Calculated properties

compound	symmetry	case	theory	remark	result
Si2Cl6 on the Sc/Si-terminated ScSi(010) surface (c < a < b setting)	-	-	RPBE//rev-vdW-DF2	the same calculation in rev-vdW-DF2 missed its lab check on binding energies; some starts fell apart, so it may be short-lived	adsorption free energy in the harmonic approximation at 200 °C and 10 Pa -0.88 eV; adsorption free energy in the harmonic approximation at 300 °C and 10 Pa -0.62 eV; adsorption free energy in the harmonic approximation at 400 °C and 10 Pa -0.36 eV
the reaction Al(Me-amd)(C2H5)2* → Al(Me-amd)(C2H5)* + C2H5* on Al-terminated Ni2Al3(10-11)	-	Me-amd: N,N'-dimethylacetamidinate	harmonic transition-state theory on RPBE//rev-vdW-DF2	further bonds break past the saddle	200 °C forward rate constant, log10(k/s⁻¹) 6.6; 300 °C forward rate constant, log10(k/s⁻¹) 7.9; 400 °C forward rate constant, log10(k/s⁻¹) 8.8; lg(k_rev/s⁻¹) at 300 °C, site-normalised, unit coverages -1.7; log10 γ at 300 °C, γ = reaction probability per gas-surface collision -11.2
cubic GaAs	No. 216	lithium interstitial at the As-core 90-degree Shockley partial, Burgers vector 1/6⟨112⟩, line along ⟨110⟩, glide plane (111), core structure: glide set, with the double-period reconstruction, one defect per 16.0 Å of line	r2SCAN meta-GGA	-	nearest-neighbour distance of Li in the bulk, charge state +1 2.50 Å; Lowdin charge of Li, bulk defect in charge state +1 0.76 e
the gas-phase dissociative ionization e⁻ + Y(NEtMe)2(OH) → Y(NEtMe)2 + OH⁺ + 2 e⁻	-	-	ωB97M-V//ωB97X-D3(BJ)	not checked against measurements	thermochemical threshold Eth(0 K) 18.47 eV
loss of one Cl atom from adsorbed Al(CH2CHCH2)Cl to the surface, forming Al(CH2CHCH2)* and Cl*, on Al-terminated NiAl(100)	-	-	RPBE//rev-vdW-DF2	this method puts whole depositions too far uphill	ΔEr (each adsorbed species calculated separately) 0.03 eV
4H-SiC	-	defect pair of B on the Si site and a F interstitial defect, 4H polytype, charge -1, spin 1/2, on the quasi-cubic site of Si, about C1 symmetry, nucleus: F with 1 B at 1.39 Å, part of the defect, 1.9 Å from the atom with the most spin	HSE06 hybrid DFT	this charge is never the stable one; in a test radical the isotropic part was over 25% off the all-electron value	smallest-magnitude principal value of the ¹⁹F hyperfine tensor 1113 MHz; middle-magnitude ¹⁹F HFC tensor principal component 1114 MHz; principal fluorine-19 hyperfine coupling of greatest magnitude 1482 MHz; core-polarisation correction to a_iso(¹⁹F) -65.1 MHz
elementary step AlH(CH3)2* → Al(CH3)2* + H* on IrAl(110) (Al/Ir termination, CH2CHCH2 precoverage 2.9 nm⁻²)	-	supercell area of 1.02 nm²	harmonic transition-state theory on rev-vdW-DF2	this method missed its lab check on clean surfaces' barriers; an earlier saddle may be higher	200 °C forward rate constant, log10(k/s⁻¹) 0.7; 300 °C forward rate constant, log10(k/s⁻¹) 2.9; 400 °C forward rate constant, log10(k/s⁻¹) 4.5; lg(k_rev/s⁻¹) at 300 °C, site-normalised, unit coverages 2.0; log10 of the reactive sticking coefficient at 300 °C, neglecting site blocking by the layer 0.0
InP	-	defect pair of Cd on the In site and O on the P site, charge state 0	r2SCAN meta-GGA	HSE06 may give another structure	avg. Bader charge (3 In sites, 2.9 Å from defect center) 0.99 e; avg. Bader charge (3 P sites, 3.3 Å from defect center) -0.82 e; avg. Bader charge (5 P sites, 4.2 Å from defect center) -0.83 e; avg. Bader charge (2 In sites, 4.4 Å from defect center) 0.82 e; avg. Bader charge (3 P sites, 5.1 Å from defect center) -0.83 e
α-quartz SiO2	-	defect pair of Al on the Si site and a Li interstitial defect, charge +1, spin 1/2, about C1 symmetry, nucleus: O with 1 Si at 1.61 Å, 1 Al at 1.73 Å and 1 Li at 1.96 Å, 2.76 Å from the atom with the most spin	HSE06 hybrid DFT	HSE06, which gave the structure, may spread the hole too far	¹⁷O A-tensor eigenvalue of smallest magnitude 7.78 MHz; ¹⁷O principal hyperfine coupling constant (middle by magnitude) 7.91 MHz; ¹⁷O HFC principal value Aii (greatest in magnitude) -29.5 MHz; core spin-polarisation contribution to A_iso(¹⁷O) 10.3 MHz
trigonal Al3Pt2	No. 164	freestanding 0.8 nm thick membrane with (10-10) surface orientation, made, 7-layer slab, Al-terminated on both sides	PBEsol + non-self-consistent spin-orbit coupling on rescaled r2SCAN geometries	-	electronic density of states at the Fermi energy, N(EF) 0.141 states/(eV atom)
the reaction SiH3Cl* → SiH3* + Cl* on Ru/Si-terminated CsCl-type RuSi(110) precovered with 3.1 PF3 per nm²	-	0.97 nm² cell	r2SCAN+rVV10//rev-vdW-DF2	not checked against measurements; it may split as it lands	ΔEr (each adsorbed species calculated separately) 0.12 eV
bcc W Σ17(530)/[001] symmetric tilt GB with O solute atoms	-	solute coverage 1.14 atoms/nm²	RPBE	the same calculation in r2SCAN missed its lab check	segregation energy at the most favorable segregation site, referenced to the lowest-energy bulk W site (negative means segregation is favorable) -2.75 eV
β-Si3N4 (0001) slab with 6.0 surface NH2 and 6.0 surface NH per square nanometer	-	etch step (*N)2(*NH)SiF + HF(g) + HF(g) → (*N)(*NH)SiF2 + *NH + HF(g) (HF breaking the Si-N back bond (to *N), with a second HF as the proton's relay), 1.50 nm² supercell	RPBE//r2SCAN+rVV10	not checked against measurements	ΔE (separated reactants → separated products) 0.89 eV; overall reaction energy at the most favorable site found, separated reactants to separated products 0.13 eV; reaction energy before product desorption, relative to the separated reactants 0.79 eV
electron-impact ion-pair formation from gas-phase HfCl3(O2CH) yielding HfCl3⁺ and O2CH⁻	-	-	CCSD(T)//ωB97X-D3(BJ)	not checked against measurements	thermochemical threshold Eth(0 K) 10.01 eV
amorphous In-Ga-Zn oxide (In:Ga:Zn = 1:4:1)	-	O atom (of those within 4 Å) whose 1s level changes most at an O vacancy holding one H (charge -1; with two electrons trapped on metals)	LAK on r2SCAN geometries	such values missed their lab check; a learned potential made the glass; some sites may ionize in a larger cell; some sites include a lasting rearrangement of the glass; most sites are probably less stable than at charge +1	mean absolute nuclear quadrupole coupling constant C_Q of oxygen-17 across 26 sites 4.24 MHz; lower end of the range of ¹⁷O C_Q magnitudes across 26 sites 1.78 MHz; maximum absolute nuclear quadrupole coupling constant C_Q of oxygen-17 among 26 sites 7.12 MHz; 1σ width of the distribution of oxygen-17 quadrupolar coupling (C_Q) magnitudes over 26 sites 1.38 MHz; mean absolute ¹⁷O NQCC (C_Q) for the 5 sites with a first coordination shell of 2 Ga and 1 Zn 4.63 MHz; average absolute quadrupolar coupling constant C_Q of O-17, 4 sites bonded to 3 Ga 5.23 MHz
a-InGaO (In:Ga = 3:1)	-	In atom (bonded to 5 O; to 6 O without the defect; 2.60 Å from the defect) at an O vacancy holding one H (charge +1; as H on metal; the missing O was bonded to 3 In; nearest metals In at 2.2 Å, In at 2.5 Å, In at 2.6 Å, In at 2.8 Å and Ga at 3.0 Å)	r2SCAN meta-GGA	such values missed their lab check, which had only other elements; a learned potential made the glass	C_Q (e²qQ/h) of ¹¹⁵In 261 MHz; electric field gradient asymmetry parameter 0.61
the gas-phase abstraction Cu(dmap)2 + H → Cu(CH3N(CH3)CH2CH(CH2)O)(dmap) + H2	-	dmap: 1-dimethylamino-2-propoxide	ωB97X-D3(BJ)	-	first reactant's reacting C–H bond length 1.10 Å; Mayer bond order of the first reactant's reacting carbon–hydrogen bond 0.96; Cu partial charge in the first reactant (Hirshfeld scheme) 0.57 e; Hirshfeld partial charge on C at the reaction center of the first reactant -0.13 e
*MoOF4 → *MoF4 + *O on Mo(110) predosed with zinc to 14.3 atoms nm⁻²	-	supercell area of 1.12 nm²	RPBE//rev-vdW-DF2	DFT didn't follow the whole path; it binds differently on the clean surface	change in transition-state energy from the clean surface, with both energies relative to the gas 3.48 eV
parallel WSi2N4 bilayer sliding from AbBcBbA BcCaCcB to AbBcBbA CaAbAaC stacking	-	with +2% biaxial strain applied, stacking notation starts at the bottom, capitals mark anions	rev-vdW-DF2	not checked against measurements	shear domain wall energy (Frenkel-Kontorova model) 1.632 eV/nm; Frenkel-Kontorova tensile soliton energy 2.657 eV/nm; tensile domain-wall width w from the Frenkel-Kontorova (FK) model 11.20 nm
the gas-phase dissociation Ni(OH)(hfac) → Ni(hfac) + OH	-	hfac: hexafluoroacetylacetonato	B2GP-PLYP-D3(BJ)//ωB97X-D3(BJ)	not checked against measurements	bond dissociation energy D_0 2.88 eV
a 4-atom Bi cluster on Pt(111)	-	unreacted with the surface	r2SCAN+rVV10	this method missed its lab check; the program warned about an electronic state	energy of the non-flat (heaped or upright) geometry referenced to the flat-lying geometry 3.22 eV
diffusion of the pair of substitutional Ag and a vacancy on Al sites along the Σ5 (310)[001] symmetric tilt grain boundary in L12 Al3Sc	-	-	RPBE	not checked against measurements	energy barrier to migration along [001] 0.97 eV; energy barrier to migration along [1-30] 2.21 eV; minimum migration barrier over directions, relative to the bulk value 0.01 eV; migration barrier in the easiest direction minus the bulk's, plus the segregation energy -1.25 eV
amorphous InGaZnO4 network	-	reaction Zn-O + HBr → Zn-Br + H-O of one molecule with one Zn-O bond, for one 2.05 Å bond chosen for a low-energy transition state, attacked Zn bonded to 4 O, leaving O bonded to 2 Ga and 2 Zn at 99°, 113° and 126° to that bond	PBE0-D3(BJ) on r2SCAN+rVV10 geometries	a learned potential made the glass; the molecule falls apart with no barrier	calculated Γ-point electronic gap of the cell in the reaction's final state 3.10 eV
(Na, In)-codoped w-ZnO with Na on 25% and In on 25% of cation sites	-	0 GPa, Zn24Na12In12O48 quasirandom supercell, single configuration	r2SCAN+rVV10	not checked against measurements	κ⊥ (static, perpendicular to c, fixed strain) 10.58; static relative permittivity εr along c at constant strain 14.47
layered hexagonal (held flat) AlN with Mg on 37.5% of the cation sites and W on 12.5% of the cation sites	-	stress-free, one quasi-random Al24Mg18W6N48 cell	r2SCAN+rVV10	-	effective coordination of N atoms 4.3; mean bond distance of N to its bonded neighbours 1.991 Å
amorphous phase of In-Ga-Zn-O with 4:1:1 cation stoichiometry	-	Ga atom (bonded to 4 O; 3.31 Å from the defect) at interstitial H (charge +1; as a hydroxyl; nearest metals In at 2.7 Å, Zn at 2.7 Å, Zn at 2.8 Å, In at 2.8 Å and In at 2.9 Å)	LAK on r2SCAN geometries	such values missed their lab check; a learned potential made the glass	⁷¹Ga quadrupolar coupling constant C_Q 10.9 MHz
clean TiN(100) after replacing N with 2 O at 5.6 nm⁻²	-	recoil ejection of O from the surface, primary knock-on atom O, 2.09 Å deeper than the outermost atom, 4 O–Ti bonds to the slab, directed along the normal toward vacuum, 0.71 nm² cell, 0 K	RPBE on r2SCAN geometries	not checked against measurements	frozen-geometry removal energy E_rem of neutral O 7.97 eV
orthorhombic Si2N2O	No. 36	defect pair of C on the N site and N on the O site, lowest-energy configuration for each charge state	DD-r2SCAN	the supercell may bias an open shell's anisotropy; not checked against measurements	lowest diagonal component of the elastic dipole tensor in its principal axes, for charge state +1 and a Fermi level at the valence band edge (positive if it swells the crystal) -21.4 eV; median eigenvalue of Pij for q = +1 and EF = Ev (positive = lattice expansion) -0.7 eV; largest principal value of the elastic dipole tensor in charge state +1 with the Fermi level at the VBM (positive for lattice expansion) 10.0 eV
amorphous phase of In-Ga-Zn-O with 3:1:1 cation stoichiometry	-	O atom (bonded to 3 In and 1 Zn; 2.87 Å from the defect) at interstitial H (charge +1; as a hydroxyl; nearest metals Zn at 2.3 Å, In at 2.6 Å, In at 2.6 Å, In at 2.6 Å and In at 3.0 Å)	r2SCAN meta-GGA	not checked against measurements; a learned potential made the glass; the structure isn't a minimum in HSE06; includes a lasting rearrangement of the glass; without the cell's charged background, about 0.2 eV higher per unit of positive charge; with the core hole its sign may differ	O 1s XPS binding energy shift (initial-state approximation) referenced to the mean of all O sites in the defect-free film 0.13 eV; ΔEB(O 1s, initial state) with respect to the same site in the defect-free cell -0.09 eV
perovskite BaZrO3 with 1 Ba vacancy and 1 O vacancy in 8 formula units	-	lowest arrangement found, stress-free, space group Amm2	GGA-PBEsol	not checked against measurements	lowest Γ-point optical phonon frequency (38-atom cell, no LO-TO splitting) 50 1/cm; frequency of the hardest optical Γ mode in the 38-atom cell with no LO-TO correction 847 1/cm
reactant complex of the gas-phase ligand exchange Rh(hfac)(CO)2 + BH3 → RhH(CO)2 + BH2OC(CF3)(CHC(CF3)(O))	-	singlet; hfac: hexafluoroacetylacetonate	ωB97X-D3(BJ)	-	rhodium–oxygen distance for the bond that the reaction cleaves 2.04 Å; MBO(Rh–O) for the bond broken during the reaction 0.84; boron–hydrogen distance for the bond that the reaction cleaves 1.20 Å; MBO(B–H) for the bond broken during the reaction 0.94; Rh-H bond distance (bond that forms during the reaction) 2.75 Å; MBO(Rh–H) for the bond formed during the reaction 0.04
one Sr atom on a substrate-free 1T-PtS2 single layer with an isolated S vacancy in the upper atomic plane of S	-	-	RPBE on r2SCAN+rVV10 geometries	the same calculation in r2SCAN+rVV10 missed its lab check	−ΔE_ads at the most stable site, relative to the free atom 3.27 eV; transition-state energy relative to the isolated atom, for passage through the sheet -0.34 eV; energy relative to an adatom on the pristine sheet at its deepest site -1.36 eV; energy at the top of the pass-through path measured from the adatom state on the pristine monolayer 1.58 eV